With r2SCAN, we obtain for Pt on Si's site next to interstitial C in diamond cubic Si in Fd-3m (net spin 0 μB at charge 0 and 1 μB at charge -1, in a metastable form at charge 0) (remark: the same atoms are lower as another defect; a lower electronic state was found; the carrier changes its orbital on the way; other motions may carry the capture; such barriers missed their lab check, and real ones can be far lower) a nonradiative hole capture barrier in the Marcus approximation, charge state -1 before capture of 0.01 eV.

With HISS, we obtain for As$_{Si}$–C$_{O}$ in alpha-quartz silica in P3$_{2}$21 (net spin moment: 0 μB for charge -1, 1 μB for charge -2, metastable defect configuration for charge -1) (remark: it has rearranged away from the named sites; one charge is never the lowest (negative U); the pair isn't bound at some charges; from an extrapolated curve; such barriers missed their lab check, and real ones can be far lower) a Marcus activation energy for electron capture by the defect in charge state -1 of 0.28 eV and a nonradiative hole capture barrier in the Marcus approximation, charge state -2 before capture of 2.36 eV.

With HSE06, we obtain for N on C's site next to a vacancy of C in 4H-SiC in P63mc (on the hexagonal site of C and the quasi-cubic site of C, net spin 0 μB at charge +1 and 1 μB at charge 0, in a metastable form at charge 0) (remark: such barriers missed their lab check, and real ones can be far lower) a Marcus activation energy for electron capture by the defect in charge state +1 of 0.03 eV, a classical barrier for hole capture at charge state 0 (configuration-coordinate diagram) of 1.58 eV and a nonradiative hole capture barrier in the Marcus approximation, charge state 0 before capture of 0.95 eV.

Calculations on Sn$_{In}$–v$_{O}$ in cubic indium(III) oxide (6-coordinate In site, mean In–O bond length 2.19 Å, spin-only moments 1 μB (charge +2) and 0 μB (charge +1)) with DD-r2SCAN (remark: one charge is never the lowest (negative U); the pair isn't bound at some charges; the host also self-traps holes; from an extrapolated curve; such barriers missed their lab check, and real ones can be far lower) yield a nonradiative hole capture barrier in the Marcus approximation, charge state +1 before capture of 0.99 eV.

With HISS, we obtain for the point defect Cr$_{Hf}$ in HfZrO$_{4}$ (HZO) in Pc (spin state with total moment 3 μB for defect charge -1 and 4 μB for defect charge -2) (remark: such barriers missed their lab check, and real ones can be far lower) a Marcus activation energy for electron capture by the defect in charge state -1 of 0.01 eV.

Calculations on the point defect N$_{O}$ in monoclinic zirconium dioxide in P2$_{1}$/c (at the O site with 3 Zr neighbors (average distance 2.09 Å), spin moment 0 μB in the +3 charge state and 1 μB in the +2 charge state, with the +2 charge state in a metastable structure) with DD-r2SCAN (remark: one charge is never the lowest (negative U); the spin is unsure; a lower electronic state was found; the carrier changes its orbital on the way; one vibration describes it poorly; such barriers missed their lab check, and real ones can be far lower) yield a Marcus activation energy for electron capture by the defect in charge state +3 of 0.14 eV.

With HSE06, we obtain for the point defect Pt$_{Al}$ in w-aluminum nitride (spin state with total moment 1 μB for defect charge +2 and 2 μB for defect charge +1) (remark: such barriers missed their lab check, and real ones can be far lower) a nonradiative hole capture barrier in the Marcus approximation, charge state +1 before capture of 0.00 eV.

With DD-r2SCAN, we obtain for N$_{O}$–v$_{Ga}$ in beta-gallium(III) oxide in C2/m (with the Ga site 4-coordinated by O (⟨d⟩ = 1.84 Å) and the O site 3-coordinated by Ga (⟨d⟩ = 1.87 Å), net spin moment 2 μ_B at q = 0, 1 μ_B at q = -1) (remark: one charge is never the lowest (negative U); the host also self-traps holes; such barriers missed their lab check, and real ones can be far lower) a nonradiative hole capture barrier in the Marcus approximation, charge state -1 before capture of 0.58 eV.